r2SCAN+D4 run on YBiTe3 (R3m, #160) finished: theoretical density = 6.48 g/cm³, formation energy with respect to competing phases = 27 meV per atom; vs lab value: YBiTe3 (Bi2Te2S type, R-3m): density = 6.78 g/cm³ (directly measured density)
r2SCAN run on Co2FeSi (Fm-3m) finished: theoretical density = 7.63 g/cm³, formation energy with respect to competing phases = -43 meV per atom, atomisation energy per atom = 5.11 eV atom⁻¹, density of states at the Fermi energy = 0.17 per eV per atom
r2SCAN run on La2(CN2)3 (C2/m) finished: theoretical density = 4.00 g/cm³, formation energy with respect to competing phases = -335 meV per atom, atomisation energy per atom = 6.33 eV atom⁻¹
r2SCAN+rVV10 run on Ca2SF2 (P-3m1, #164) finished: theoretical density = 2.92 g/cm³, formation energy with respect to competing phases = 37 meV per atom, atomisation energy per atom = 5.39 eV atom⁻¹
r2SCAN run on La9In3O2 (P-3m1, #164) finished: theoretical density = 6.70 g/cm³, formation energy with respect to competing phases = 59 meV per atom, atomisation energy per atom = 4.64 eV atom⁻¹, density of states at the Fermi energy = 0.69 per eV per atom
r2SCAN run on TiCuSiAs (P4/nmm, #129) finished: theoretical density = 6.11 g/cm³, formation energy with respect to competing phases = 47 meV per atom, atomisation energy per atom = 4.54 eV atom⁻¹, density of states at the Fermi energy = 0.24 per eV per atom
r2SCAN run on Rh2ZrSi (Cmcm) finished: theoretical density = 8.80 g/cm³, formation energy with respect to competing phases = 22 meV per atom, atomisation energy per atom = 6.34 eV atom⁻¹, density of states at the Fermi energy = 0.52 per eV per atom
r2SCAN run on Ni8SiP2 (P-3, #147) finished: theoretical density = 7.94 g/cm³, formation energy with respect to competing phases = 19 meV per atom, atomisation energy per atom = 4.88 eV atom⁻¹, density of states at the Fermi energy = 0.53 per eV per atom